DFT results

Within r2SCAN + spin-orbit coupling, Nb$_{2}$YO$_{5}$N (P1) is found to have a r2SCAN band gap with spin-orbit coupling of 2.80 eV.
Within r2SCAN + spin-orbit coupling, ZnBa$_{3}$Sb$_{2}$O$_{9}$ (P-3m1) is found to have a r2SCAN band gap with spin-orbit coupling of 0.98 eV.
Within r2SCAN + spin-orbit coupling, BaSrZrO4 (I4mm) is found to have a r2SCAN band gap with spin-orbit coupling of 3.73 eV.
Within r2SCAN + spin-orbit coupling, beta-osmium tetraphosphide (P-1) is found to have a r2SCAN band gap with spin-orbit coupling of 1.46 eV. Experiment gives it a band gap of 0.6 eV (h, triclinic, powder, 450 to 500 K, thermal gap, twice the resistivity activation energy, resistivity vs temperature).
GaCs$_{6}$Sb$_{3}$ (P2$_{1}$/m) was studied in r2SCAN + spin-orbit coupling, where its r2SCAN band gap with spin-orbit coupling equals 1.01 eV.
Cs$_{2}$CaC$_{2}$O$_{6}$ (R-3m) was studied in r2SCAN + spin-orbit coupling, where its r2SCAN band gap with spin-orbit coupling equals 5.00 eV.
Tl$_{2}$RbCs$_{3}$Br$_{6}$ (C2/m) was studied in r2SCAN + spin-orbit coupling, where its r2SCAN band gap with spin-orbit coupling equals 3.76 eV.
Y$_{2}$SrH$_{8}$ (Immm) was studied in r2SCAN + spin-orbit coupling, where its r2SCAN band gap with spin-orbit coupling equals 1.36 eV.
Within r2SCAN + spin-orbit coupling, C$_{14}$H$_{10}$O$_{10}$ (P-1) is found to have a r2SCAN band gap with spin-orbit coupling of 2.15 eV.
Mg$_{2}$NaRbP$_{2}$ (P4mm) was studied in r2SCAN + spin-orbit coupling, where its r2SCAN band gap with spin-orbit coupling equals 1.75 eV.
IrSnS (P2$_{1}$/c) was studied in r2SCAN + spin-orbit coupling, where its r2SCAN band gap with spin-orbit coupling equals 0.31 eV.
ZnRbBP$_{2}$O$_{8}$ (P-1) was studied in r2SCAN + spin-orbit coupling, where its r2SCAN band gap with spin-orbit coupling equals 5.75 eV.